Simulation summary

formula; space group; system; method; remark; work function [eV]
Ge3NbTi4; I4/mcm, #140; (1 0 1) facet, film 9.0 angstroms in thickness; r2SCAN; -; 3.82
Mn3Nb2Ti; P4/mmm, #123; (1 1 0) facet, film 8.5 angstroms in thickness; PBEsol; -; 4.63
MnP-type zirconium monotelluride; -; (1 1 0) facet, film 8.3 angstroms in thickness; r2SCAN+D3(BJ)-ATM+SOC; doubtful; 3.76
Sr3Cu4Al2; C2/m; (110) surface, 12.0 Å film; HISS; -; 2.81
SScZr; P4/nmm, #129; (1 0 0) facet, film 5.4 angstroms in thickness; r2SCAN; -; 3.33
LaSc5Zn4; P4/mmm, #123; (1 1 0) facet, film 9.4 angstroms in thickness; PBEsol; -; 3.62
SbSe2; R-3m, #166; 2D sheet, 4-layer; rVV10; doubtful: the result may have an error that comes from the set-up or the analysis; 5.65
ordered Ta2Ge0.5Si0.5; -; slab cut parallel to the (101) plane, around 8 angstroms thick, outermost germanium swapped out for lead; PBEsol; -; 4.14